With PBE+D3, we obtain for Cd4Se3S (space group P-43m) a mixing energy relative to CdSe and CdS in the F-43m structure of 3.899 meV atom⁻¹.